| Formula | Space group | Theory | Energy relative to the Pmmn order [meV/atom] |
|---|---|---|---|
| intermetallic NiFe | Pmmm, no. 47 | MEAM (force field) | -34.31 |